* Ni(111)/Ga2O3(11−20) (corundum type): r2SCAN+rVV10 spacing 1.57 Å
* Pt3Sn(111)/C(110) (diamond type): r2SCAN+rVV10 (remark: this method failed its lab check) work of separation 3.14 J/m², work of adhesion (at most twice the metal's surface energy) 3.14 J/m², contact angle 33 degrees
* a-Nb0.8Al0.2O2.3 on a GaN substrate: r2SCAN with hybrid band edges (remark: a learned potential made the glass; this method failed a lab check: barrier for electrons) electron barrier 0.887 eV
* WTe2(001) on top of AlP(110): r2SCAN+rVV10 (remark: this method failed a lab check: work of separation) work of separation 0.25 J/m²